BEEF-vdW predicts that Y6Ge3Se2Te [#12] has a density of states within about 0.4 eV of the Fermi energy of 0.239 states/eV per atom.
MS-B86bl predicts that V_{Al}^{×} in AlCuIrMg [#216] (supercell size: 32 atoms) (remark: doubtful) has a density of states within about 0.4 eV of the Fermi energy of 0.314 states/eV per atom.